Simulation summary

At the CCSD(T)//ωB97X-D3(BJ) level, the gas-phase dissociative electron attachment e⁻ + Y(SH) → Y + SH⁻ (remark: not checked against measurements; an atom's spin-orbit lowering may be too small) shows a thermochemical threshold E_th(0 K) of 1.69 eV.
At the scalar-relativistic r²SCAN level, an isolated pair of neutral Mg and Ni atoms (lowest electronic state found, relative to the separate atoms) (remark: not checked against measurements) shows an E_int at R = 1.6 Å of 3.007 eV, an E_int at R = 1.8 Å of 0.879 eV, an E_int at R = 2 Å of -0.417 eV and an E_int at R = 2.2 Å of -0.957 eV.
At the r²SCAN + T-matrix and Boltzmann transport level, Y substituting for Ga (Y_Ga) in zinc-blende gallium monophosphide in F4̄3m (charge q = 0, n_def = 1×10²⁰ cm⁻³) (remark: this method missed its lab check) shows a ⟨τ_ph-def⁻¹⟩ at 0.5 THz (mass difference only) of 0.00070 ns⁻¹, a ⟨τ_ph-def⁻¹⟩ at 1 THz (mass difference only) of 0.013 ns⁻¹, a ⟨τ_ph-def⁻¹⟩ at 1.5 THz (mass difference only) of 0.091 ns⁻¹, a ⟨τ_ph-def⁻¹⟩ at 2 THz (mass difference only) of 0.50 ns⁻¹ and a ⟨τ_ph-def⁻¹⟩ at 3 THz (mass difference only) of 7.7 ns⁻¹.
According to r²SCAN+rVV10, a surface Ir atom (bonded to O and 9 Ir, and to C of the adsorbate; 1.0 Å below the adsorbate-free surface's top heavy atom) beside the adsorbed product of the step Pt(MeCp)Me3 → C9H15Pt* + H* (Pt(MeCp)Me3 dissociates at a C-H bond of the ring's methyl) on Ir(111)-(2×2) with 0.25 ML of O in fcc sites (adsorbed at a surface density of 0.98 × 10¹⁴ per cm²) (remark: the product may have lower forms) has an iridium–oxygen bond length of 2.06 Å, a shortest Ir–Ir bond of 2.59 Å, a length of the longest iridium–iridium bond of 2.97 Å and an Ir(surface)-C(adsorbate) bond distance of 2.14 Å.
At the LAK on r²SCAN geometries level, Si (Fd-3m) with As on 1.85% of the Si sites (9.2×10²⁰ cm⁻³) (periodic array of neutral dopants, at the undoped r2SCAN lattice, no spin-orbit coupling) (remark: not checked against measurements) shows a Fermi-surface band velocity as a fraction of the undoped band's, corrected for folding by the dopant superlattice of 0.98, a fraction of spectral weight remaining in the unfolded band at the Fermi surface (FS) of 95 %, a contribution of arsenic orbitals to the band on the Fermi surface (FS) of 5.2 % and a replaced-atom character of the undoped band at the Fermi surface of 1.9 %.
At the PBE0-D3(BJ)//ωB97X-D3(BJ) level, the gas-phase dissociative electron attachment e⁻ + ZrPhCl3 → ZrPhCl2 + Cl⁻ (remark: not checked against measurements) shows a thermochemical threshold E_th(0 K) of 1.53 eV.
At the r²SCAN ΔSCF on r²SCAN+rVV10 geometries level, a C atom (in C10H9Ru; bonded to H, 2 C and Ru; one of 8 alike) of the adsorbed product of the step RuCp2 → C10H9Ru* + H* (RuCp2 dissociates at a C-H bond of a ring) on (2×2)-O/Ru(0001) (0.25 ML, hcp hollow) (adsorbed at a surface density of 0.99 × 10¹⁴ per cm²) (remark: not checked against measurements; the product may have lower forms) shows an initial-state part of the C 1s shift (relative to C bonded to H, 2 C and Ru in gaseous RuCp2, after adding the adsorbate-free surface's work function) of 1.44 eV.
At the PBE0-D3(BJ)/SMD//B3LYP-D4 level, hydrolysis of In(OH)₂(H₂O)–AsH₂ (a cluster mimicking InAs) at the In–As bond promoted by NH₃(aq) (1 M etchant, 3 more waters treated explicitly, bond from the metal to the incoming group forms first) (remark: this method missed its lab check; the change with temperature is unreliable; the metal has fewer neighbors than in many solids, so may react far more easily than its film; the metal may hold too few waters; ωB97M-V's barriers on metals are below measured ones) shows a log10(k_Eyring/s⁻¹) per bond at 80 °C with 1 mol/L etchant of -2.9.
According to optB88-vdW//rev-vdW-DF2, an adlayer of atomic H on Si-terminated IrSi(011) (axes b < a < c) (1.57 nm² cell) (remark: not checked against measurements; lies above a mixture of thinner and denser layers in rev-vdW-DF2) has a mean reaction energy per adsorbate for forming the adlayer from H₂(g), at 2.5 nm⁻² of -0.40 eV.
At the LAK level, orthorhombic Rh₂Ta in Pnma (at the r2SCAN equilibrium geometry, lattice constants ordered b < a < c) shows a mean Fermi velocity v_F of 3.46 ×10⁵ m/s.
At the HISS + one-dimensional multiphonon theory with HSE06 coupling level, a Bi-vacancy complex (Bi_Si–V_Si) in diamond cubic elemental silicon (spin magnetic moments of 1 and 2 μB in charge states 0 and -1, respectively) (remark: the spin is unsure; may be a broken-symmetry spin state; other routes probably dominate; such values missed their lab check badly, and real capture can be far faster) shows a σ_n (direct multiphonon, 300 K, q = 0) of 1.4e-16 cm².
According to RPBE + harmonic transition-state theory on rescaled r²SCAN geometries and vibrations, C migration by the interstitial mechanism in TiSi in Pnma (in the slowest direction, along [001]) (remark: not checked against measurements; reaching this path from the most stable site may cost more) has a log₁₀ D (D in m²/s) at 100 °C of -28.5, a log₁₀ D (D in m²/s) at 400 °C of -18.5, a log₁₀ D (D in m²/s) at 800 °C of -13.9, a diffusion E_a (local Arrhenius slope, 400 °C) of 1.66 eV and a base-10 logarithm of the Arrhenius prefactor for diffusion in m²/s at 400 °C of -6.1.
At the LAK + Boltzmann transport with a constant mean free path level, rock-salt scandium monoarsenide in Fm3̄m (geometry optimized at the r²SCAN level) (remark: the same calculation in r2SCAN missed its lab check; the mean Hall coefficient's sign depends on the scattering that is assumed) shows a low-field Hall coefficient R_0 at T = 295 K of -6.96 ×10⁻¹⁰ m³/C.
According to ωB97M-V/SMD//B3LYP-D4, the combined attack of H₃PO₄(aq) and H₃O⁺(aq) that cleaves the Si–N bond in silicon nitride modeled as the cluster Si(OH)₃-N(SiH₃)₂ (3 extra explicit H2O, [preassociated etchant] = 1 M, associative mechanism) (remark: this method missed its lab check; ωB97M-V's Si-N barriers are far below those from measured etch rates) has a Gibbs free energy of activation ΔG‡ at 25 °C for the greatest climb from the reactants or any previously reached minimum of 49.9 kJ/mol and a log10 of the per-bond transition state theory rate in s⁻¹ at 25 °C with 1 M preformed etchant complex of 4.1.
According to scalar-relativistic MP2, an isolated neutral As–Zr atom pair (lowest-lying state found, measured from the free-atom dissociation limit) (remark: not checked against measurements) has an E_int at R = 0.4 Å of 3923.3 eV, an E_int at R = 0.45 Å of 2814.9 eV, an E_int at R = 0.5 Å of 2090.5 eV, an E_int at R = 0.6 Å of 1116.9 eV, an E_int at R = 0.7 Å of 630.3 eV and an E_int at R = 0.8 Å of 382.4 eV.
At the HSE06 on r²SCAN geometries level, an O atom (bonded to 2 In, 1 Ga and 1 Zn; 3.21 Å from the defect) at an O vacancy holding one H (charge +1; as H on metal; the missing O was bonded to 2 Ga and 1 Zn; nearest metals Zn at 2.2 Å, Ga at 2.2 Å, Ga at 2.4 Å, Zn at 2.8 Å and Ga at 3.2 Å) in glassy InGaZnO₄ (remark: such values missed their lab check; a learned potential made the glass) shows a C_Q(¹⁷O) of 2.30 MHz.